Calculated properties

interstitial O near the interface of HfO₂/SiO₂ on Si(001), 0.6 Å from interface 1 into the Si, upper Si(001)–SiO₂ interface, q = 0: bonded to 2 Si, q = -2: bonded to 2 Si
functional: HSE06
remark: one site in one model
total spin moment in charge state -1: 1 Bohr magnetons
shortest bond length of the O atom, to Si, charge state -1: 1.649 Å
q_IAO(O), charge state -1: -0.90 e
max. Hirshfeld spin per atom (Si, q = -1): 0.45 Bohr magnetons

SiO2 on Si(001) under 1.5% biaxial compression, Si dangling bond (backed by three Si, a model of the Pb1 centre) near the interface, depth in Si = 1.0 Å, relative to interface 1
functional: HSE06
remark: one site in one model
total spin moment in charge state +1: 0.00 Bohr magnetons
d_min of the Si atom (bond to Si, q = +1): 2.254 Å
q_IAO(Si), charge state +1: 0.14 e

interstitial H atom in the vicinity of the a-HfO₂/a-SiO₂ interface, distance to interface 2 = 4.0 Å, in a-HfO₂, CN(O) = 1 at q = +1, CN(Hf) = 3 at q = -1
functional: HSE06
remark: one site in one model
total spin moment in charge state +1: 0.00 Bohr magnetons
shortest bond length of the H atom, to O, charge state +1: 0.974 Å
q_IAO(H), charge state +1: 0.39 e

Au adatom adsorbed above the outer Se atomic plane of free-standing monolayer Janus 2H-WSSe
functional: HSE06
remark: such sites, shapes and spins missed their lab check
spin magnetic moment per supercell, charge state +1: 0.0 Bohr magnetons
dNN(Au–Se), q = +1: 2.74 Å
h_Au above the outer atomic plane (q = +1): 1.99 Å
Bader charge of Au for the defect in charge state +1: 0.25 e
spin magnetic moment per supercell, charge state 0: 1 Bohr magnetons
dNN(Au–Se), q = 0: 2.62 Å

Sn on Ga's site with added H near the interface of amorphous SiO2 on amorphous InGaZnO4, 0.2 Å into the amorphous InGaZnO4 from interface 1
functional: HSE06
remark: one site in one model
total spin moment in charge state +2: 0.00 Bohr magnetons

an O vacancy near the interface of amorphous HfO2 on amorphous In3GaZn2O8, 6.6 Å into the amorphous In3GaZn2O8 from interface 2, at a site bonded to 1 Ga + 1 In + 1 Zn
functional: HSE06
remark: one site in one model; the defect moves or rebonds away from this site
total spin moment in charge state +1: 1 Bohr magnetons
minimum cross-vacancy Ga-Zn distance, q = +1: 2.91 Å
max. Hirshfeld spin per atom (Ga, q = +1): 0.31 Bohr magnetons

interstitial hydrogen close to the interface between Al₂O₃ and GaN(0001), 3.7 Å into amorphous Al₂O₃ from interface 1, Ga face (0001) of GaN against Al₂O₃, bonded to 1 O at charge +1 and to 1 Al at charge -1
functional: HSE06
remark: one site in one model
total spin moment in charge state 0: 1 Bohr magnetons
shortest bond length of the H atom, to Al, charge state 0: 1.934 Å
q_IAO(H), charge state 0: 0.01 e
max. Hirshfeld spin per atom (H, q = 0): 0.30 Bohr magnetons

interstitial O atom in the vicinity of the a-Al₂O₃/a-InGaZn₄O₇ interface, 7.0 Å into the amorphous InGaZn4O7 from interface 2, bonded to 1 In + 3 Zn at charge +2, bonded to 1 Ga + 2 In + 1 Zn at charge -2
functional: HSE06
remark: one site in one model; the defect moves or rebonds away from this site
total spin moment in charge state +2: 0.00 Bohr magnetons
shortest bond length of the O atom, to Zn, charge state +2: 1.952 Å
q_IAO(O), charge state +2: -1.24 e

a vacancy of Te beside a vacancy of Te across the layer in free-standing monolayer 2H-MoTe2
functional: HSE06
remark: such sites, shapes and spins missed their lab check
spin magnetic moment per supercell, charge state 0: 0.0 Bohr magnetons
spin magnetic moment per supercell, charge state -1: 1 Bohr magnetons
spin magnetic moment per supercell, charge state -2: 0.0 Bohr magnetons

an N vacancy near the interface of SiO2 on Si3N4, 0.3 Å into the amorphous Si3N4 from interface 2, at a site bonded to 3 Si
functional: HSE06
remark: one site in one model
total spin moment in charge state +1: 0.00 Bohr magnetons
shortest Si–Si internuclear distance across the vacancy with defect charge q = +1: 2.29 Å

interstitial H atom in the vicinity of the a-HfO₂/a-InGa₃Zn₂O₈ interface, distance to interface 2 = 1.9 Å, in a-InGa₃Zn₂O₈, CN(O) = 1 at q = +1, CN(In) = 1 at q = -1
functional: HSE06
remark: one site in one model
total spin moment in charge state -1: 0.00 Bohr magnetons
shortest bond length of the H atom, to In, charge state -1: 1.686 Å
q_IAO(H), charge state -1: -0.15 e

As-vacancy defect near the Al₂O₃–In₀.₅Ga₀.₅As(001) (cation-terminated) interface, in In₀.₅Ga₀.₅As, 4.8 Å from Al₂O₃/In₀.₅Ga₀.₅As interface 2, lower cation-terminated In₀.₅Ga₀.₅As(001) face, site coordinated by 2 Ga and 2 In
functional: HSE06
remark: one site in one model; the defect moves or rebonds away from this site
total spin moment in charge state -3: 0.00 Bohr magnetons
minimum cross-vacancy Ga-In distance, q = -3: 2.63 Å